Computed values

Crystal	Case	Functional	Remark	Log10 of an upper bound on the high-pressure rate constant in s⁻¹ (200 °C)	Log10 of an upper bound on the high-pressure rate constant in s⁻¹ (300 °C)	Log10 of an upper bound on the high-pressure rate constant in s⁻¹ (400 °C)
gas-phase reaction TaCl5(NH3) → TaCl5 + NH3	-	a collision-limit estimate on CCSD(T)//PBE0-D3(BJ)	not checked against measurements	4.5	6.7	8.3
gas-phase reaction CuCp → Cu + Cp	-	a collision-limit estimate on CCSD(T)//PBE0-D3(BJ)	not checked against measurements; the program warned about an electronic state	-11.1	-6.2	-2.7
gas-phase reaction LaCp2Me → LaCp2 + Me	-	a collision-limit estimate on ωB97M(2)//PBE0-D3(BJ)	not checked against measurements	-11.2	-6.1	-2.6
the gas-phase reaction Ga(Me-amd)3 → Ga(Me-amd)2 + Me-amd	Me-amd: N,N'-dimethylacetamidinato	a collision-limit estimate on r²SCAN-D4//PBE0-D3(BJ)	not checked against measurements	-15.9	-9.4	-4.9
gas-phase reaction Ti(OMe)4 → Ti(OMe)3 + OMe	-	a collision-limit estimate on CCSD(T)//PBE0-D3(BJ)	not checked against measurements	-24.2	-16.5	-11.1
gas-phase reaction LaCp3 → LaCp2 + Cp	-	a collision-limit estimate on r²SCAN-D4//PBE0-D3(BJ)	not checked against measurements	-22.2	-14.5	-9.2
the gas-phase reaction TiCl3(OAc) → TiCl3 + OAc	-	a collision-limit estimate on CCSD(T)//PBE0-D3(BJ)	not checked against measurements; the program warned about an electronic state	-25.6	-17.8	-12.3
the gas-phase reaction W(CO)5(PF3) → W(CO)4(PF3) + CO	-	a collision-limit estimate on ωB97M(2)//PBE0-D3(BJ)	not checked against measurements	-3.6	0.3	2.9